Compound	Space group	Theory	Unit-cell parameter a [angstrom]	Mass density [g/cm3]	Average distance from each atom to its closest neighbor [angstrom]	measured
SrIr2	Fd-3m	GGA-PBEsol	7.648	14.02	2.859	a = 7.7 Å (C15)